V₂MnTeO₇ (space group P1̄, triclinic) by r²SCAN+U shifted to the HSE06 gap -> refractive index n (λ → ∞) 2.13, electronic contribution to the dielectric constant 4.53, index of refraction at 589 nm 2.23, birefringence in the long-wavelength limit 0.169, birefringence at a wavelength of 589 nm 0.232, Abbe no. 12
GaPt₄Si₃ (space group Pm, monoclinic) by r2SCAN -> volume per atom 15 A^3/atom
LiAc2IrO6 (space group P21/c) by r2SCAN -> Ir–O nearest-neighbor distance 1.95 angstrom, Li–O nearest-neighbor distance 2.06 angstrom, Ac–O nearest-neighbor distance 2.55 angstrom
Sc2Zn3Ge (space group Fmmm) by r2SCAN -> J_s 0.053 T, spin polarization at E_F 1 %
Sr2PtGe2 (space group C2/m) by r2SCAN -> volume per atom 26 A^3/atom
GdIBr (space group Pm) by r²SCAN+rVV10 -> largest sphere-integrated spin magnetic moment 7.39 μ_B
Al₂Ni₃Nb (space group P4/mmm, tetragonal) by r2SCAN -> N_4d(E_F) of Nb in states/(eV·Nb atom) 1.08, N_3d(E_F) of Ni in states/(eV·Ni atom) 0.60, N_3p(E_F) of Al in states/(eV·Al atom) 0.24
NiGd₂BaO₅ (space group Immm, orthorhombic) by r²SCAN+U shifted to the HSE06 gap -> real part of the refractive index for E ∥ a at 589 nm 2.10, index of refraction for b-polarized light (589 nm) 2.09, n_c(589 nm) 2.13
NiYSi (space group P6̄m2, hexagonal) by r2SCAN -> avg. Bader vol. (Y) 15.2 Å^3, avg. Bader vol. (Ni) 18.7 Å^3, avg. Bader vol. (Si) 20.6 Å^3
PdSrSb (space group P6̄m2, hexagonal) by r²SCAN+rVV10 -> absorption cross section per particle volume (C_abs/V) for a small sphere immersed in water, 400 to 700 nm 22 μm²/μm³, absorption cross section per particle volume (C_abs/V) for a small sphere immersed in water, 700 to 1350 nm 12 μm²/μm³
Pt₃Pd₁₂Ni (space group P4/mmm, tetragonal) by r2SCAN -> J_s 0.33 T, spin polarization at E_F -51 %
Y2Pd6B (space group Fm-3m) by r2SCAN -> Drude plasma energy ħΩ_p 2.34 eV, RMS Fermi velocity 1.65 ×10⁵ m/s, resistivity–mean free path product (ρλ) 17.3 ×10⁻¹⁶ Ω m²
Sr3AgBiO6 (space group R-3c) by r2SCAN -> r2SCAN band gap without spin-orbit coupling 1.56 eV
Ti₄PdS₈ (space group C2/m, monoclinic) by r2SCAN (remark: metallic, and in good metals electrons carry most of the heat) -> bulk/shear modulus ratio 1.80, v_l 5.38 km/s, shear wave velocity 3.04 km/s, v_m 3.38 km/s, Debye temperature 380 K, minimum lattice thermal conductivity 0.91 W m-1 K-1
Zn₂AgBO₄ (space group I4̄2m, tetragonal) by HSE06 -> calculated bandgap energy 2.1 eV
C23H28N2O5 (space group C2) by r²SCAN+rVV10 -> ΔE_hull 148 meV atom⁻¹, cohesive energy per atom 4.84 eV/atom, density ρ 1.33 g/cc
Sn₂ZnPdBa (space group P4/nmm, tetragonal) by r2SCAN (remark: metallic, and in good metals electrons carry most of the heat) -> bulk/shear modulus ratio 2.39, v_l 3.65 km/s, shear wave velocity 1.89 km/s, v_m 2.12 km/s, Debye temperature 216 K, minimum lattice thermal conductivity 0.48 W m-1 K-1
PtMo₃B₃ (space group Cmcm, orthorhombic) by r2SCAN -> molybdenum 4d occupation number per atom 5.1, centre of gravity of the occupied Mo 4d states with respect to the Fermi energy -3.46 eV, platinum 5d occupation number per atom 8.7, centre of gravity of the occupied Pt 5d states with respect to the Fermi energy -5.14 eV, boron 2p occupation number per atom 2.5, centre of gravity of the occupied B 2p states with respect to the Fermi energy -5.34 eV
SnEuF₇ (space group P2₁/c, monoclinic), 119Sn Mössbauer effect by r2SCAN -> δ_IS (Sn, rel. to CaSnO₃ or SnO₂) -0.38 mm/s, electric quadrupole splitting at the tin nucleus 0.10 mm/s, V_zz(Sn) -1.24 ×10²¹ V/m², EFG asymmetry (Sn) 0.22
Zn₃Cu₂ (space group P3̄m1, trigonal) by r2SCAN -> avg. Bader vol. (Cu) 13.5 Å^3, avg. Bader vol. (Zn) 14.5 Å^3
Y₄SiSb₂ (space group I4̄2d, tetragonal) by r²SCAN+rVV10 -> incompressibility 71 GPa
VTiNa₂O₅ (space group Cmc2₁, orthorhombic) by r²SCAN+U -> electron DOS mass m_de 7.8 m₀, effective density of states in the conduction band at 300 K 5.5e+20 cm^-3, energy distance to the next-lowest conduction band with the same spin orientation 0.00 eV, energy of the opposite-spin conduction band minimum above the CBM 0.41 eV, effective mass of a hole (m*_h) 8.3 m₀, effective hole mass for density of states calculations 9.3 m₀
KInZrF6 (space group P-31c) by r2SCAN -> V_zz(K) 1.56 ×10²¹ V/m², EFG asymmetry (K) 0.00, size of the K NMR quadrupolar coupling C_Q 2.28 MHz, maximum potassium nuclear quadrupole resonance (NQR) frequency 1.14 MHz, V_zz(In) 2.72 ×10²¹ V/m², EFG asymmetry (In) 0.00
FeLaC (space group C2/m, monoclinic) by r2SCAN -> density of states at the Fermi level 0.57 per eV per atom
Sc3Au2Ga (space group P4/mmm) by r2SCAN -> hyperbolic bandwidth 0.00 eV, interband ε_2 averaged over 800–2500 nm 31
Al₅IrZr (space group P4/mmm, tetragonal) by r2SCAN -> resistivity × MFP, worst axis 20.1 ×10⁻¹⁶ Ω m²
NbOI2Br (space group C2) by r²SCAN+rVV10 -> electron effective mass m* 5.70 m₀
CaK₂P₂O₇ (space group P2₁/c, monoclinic) by r2SCAN -> potassium 3p occupation number per atom 6.0, occupied K 3p band centre relative to the VBM -11.41 eV, phosphorus 3p occupation number per atom 1.1, occupied P 3p band centre relative to the VBM -4.77 eV, oxygen 2p occupation number per atom 5.1, occupied O 2p band centre relative to the VBM -2.44 eV
SnU₂N₂ (space group I4/mmm, tetragonal) by r2SCAN -> J_s 0.36 T, spin polarization at E_F 78 %
AuRh₂Nb (space group P4/mmm, tetragonal) by r2SCAN -> N(E_F) with SOC 0.27 per eV per atom
NbTa₄C₄ (space group I4/m, tetragonal) by r2SCAN -> incompressibility 282 GPa
Al₈Cu₄YSi (space group I4/mmm, tetragonal) by r2SCAN -> silicon 3p occupation number per atom 3.1, centre of gravity of the occupied Si 3p states with respect to the Fermi energy -3.71 eV